When an O vacancy (charge +2; 5.4 Å into the amorphous SiO2 from the interface; nearest its centre are Si at 2.0 Å, O at 2.0 Å and O at 2.4 Å) in a stack of SiO2 on 4H-SiC(1-100) is calculated with PBEsol on HSE06 geometries (remark: atoms' shifts narrowly missed their lab check; one small model of the interface), the defect-induced initial-state ΔEB(Si 2p) for one atom at a distance of 2.0 Å from the defect center is 2.65 eV, the defect-induced initial-state ΔEB(O 1s) for one atom at a distance of 2.0 Å from the defect center is 2.71 eV, the defect-induced initial-state ΔEB(O 1s) for one atom at a distance of 2.4 Å from the defect center is 2.00 eV, the defect-induced initial-state ΔEB(Si 2p) for one atom at a distance of 2.6 Å from the defect center is 2.31 eV, the initial-state O 1s BE shift due to the defect for the atom with the 3rd highest of 3 distinct values 2.7 Å from its center is 1.26 eV and the initial-state O 1s core-electron binding energy shift (ΔCEBE) induced by the defect on one atom lying 2.7 Å from its centre, the 2nd of 3 classes at that radius from highest to lowest value is 1.93 eV.